With PBE, we obtain for C54 titanium disilicide(001) surface in Fddd, No. 70 (8.6 Å film) a γ$_{surf}$ of 1.9 J m-2. With PBE, we obtain for alpha′-Ag$_3$In(111) surface in Pm$\bar{3}$m, No. 221 (4.9 Å film) (remark: doubtful) a density of states N(E) averaged over approximately E$_F$ ± 0.2 eV of 0.321 states/eV per atom. Calculations on NbO$_4$V(100) surface in I$\bar{4}$m2, No. 119 (5.8 Å film) with PBEsol yield a γ$_{surf}$ of 0.8 J m-2. Calculations on ScY(11$\bar{2}$0) surface in P$\bar{6}$m2, No. 187 (10.3 Å film) with PBEsol yield a mean nearest-neighbour distance of 3.231 Å, a z$_{max}$ − z$_{min}$ of the slab's atomic positions of 8.749 Å and a minimum interatomic distance of 3.175 Å. Calculations on BC$_2$P(110) surface in P222$_1$, No. 17 (8.6 Å film) with vdW-DF-cx yield an ionization potential of 5.1 eV. Calculations on Mo$_2$Ti(010) surface in Fmmm, No. 69 (11.4 Å film) with PBE yield a density of states N(E) averaged over approximately E$_F$ ± 0.2 eV of 1.082 states/eV per atom. With LDA, we obtain for ordered Mg$_{0.5}$Zn$_{0.5}$Se in P3m1, No. 156 a theoretical electronic band gap of 1.5 eV. With LDA, we obtain for Fe3Pt2Pd3Ni4 in P2/m (remark: doubtful: it includes the strain energy of another functional's geometry) a formation energy per atom of -0.1 eV atom⁻¹. With PBE0, we obtain for ordered LuAl$_{0.5}$Ga$_{0.5}$O$_3$ in R3, No. 146 a theoretical electronic band gap of 6.5 eV. With PBEsol, we obtain for Ca2Ti2MnO8 in C2/m an average distance d$_{avg}$ from Mn to the 6 nearest atoms of 1.892 Å and an average distance d$_{avg}$ from Ti to the 6 nearest atoms of 1.969 Å. Calculations on tetragonal rutile vanadium(IV) oxide with PBE yield a formation energy per atom of -2.4 eV atom⁻¹. Experiment gives it a formation enthalpy of -2.46 eV/atom (tetragonal). With r²SCAN, we obtain for a substitutional vanadium impurity at the hafnium site (4-fold site) in ordered HfSn$_{0.5}$Si$_{0.5}$O$_4$ in I$\bar{4}$m2, No. 119 (1 in 4) a length of lattice vector a of 6.562 Å, a unit-cell edge length c of 6.433 Å, a mean dopant–neighbour distance over the 4 closest atoms of 1.923 Å and a relative change in mean atomic volume of -2.608 %. Calculations on P substituting for C (next to 1 Nb and 5 Ta) in Ta3NbC4 in Cmmm (1 in 16) with PBE yield a density of states N(E) averaged over approximately E$_F$ ± 0.4 eV of 0.328 states/eV per atom. Calculations on Pb2HfTiO6 in Pmm2 with vdW-DF-cx yield a theoretical largest energy gap near the Fermi level of 2.390 eV and a theoretical electronic gap between occupied and empty levels of 2.390 eV. Calculations on a neutral Si vacancy in Co2ZrSi2 in Fmmm (under -1% of biaxial strain in the (110) plane (on the ordered crystal's own axes), 25-atom cell) with PBE yield an average outward movement of the atoms coordinating the defect site of -0.149 Å and a displacement d$_{max}$ of the most displaced host atom of 0.216 Å. Calculations on Ag$_2$I$_3$Tl in Cmcm, No. 63 with PW91 yield a theoretical largest energy gap near the Fermi level of 2.204 eV and a theoretical electronic gap between occupied and empty levels of 2.204 eV.